Simulation summary

- zinc-blende MgSe (space group F-43m, no. 216): HSE06@PBE calculated Eg 3.6 eV [lab value: band gap = 4.05 eV (zinc blende, 300 K)]